silver sulfide AgS2 (Pa-3, no. 205) / HSE06 hybrid DFT / calculated band gap Eg: 0.00 eV
thiospinel Cr2CuS4 / r2SCAN meta-GGA / net magnetization: 0.73 μB per atom [experiment: saturation moment per atom = 0.71 μB (spinel, approximate value)]
MgCu2SiSe2S2 (Pmn21, no. 31) / HSE06 hybrid DFT / calculated Eg (direct): 2.76 eV / calculated band gap in the presence of spin-orbit coupling: 2.75 eV
titanium tin oxide TiSnO4 (P21212, no. 18) / HSE06 hybrid DFT / average volume per atom: 10.9 A^3/atom
CaPd2Ag (I4/mmm) / GGA-PBEsol / density: 8.64 g/cc / decomposition energy (negative if stable): 78 meV/atom / density of states at the Fermi energy: 0.37 per eV per atom
zirconium nickel silicide ZrNiSi2 (Cmcm, no. 63) / r2SCAN, Reuss's bound at 300 K / r2SCAN Reuss-averaged bulk modulus at 300 K: 162.2 GPa
tetragonal MoSrO4 (001) surface / HSE06, as a correction to r2SCAN+rVV10 / IP_HSE06: 8.24 eV / HSE06 electron affinity: 3.09 eV
zinc-blende InAs (F-43m) / r2SCAN+rVV10 / net magnetization: 0.00 μB per atom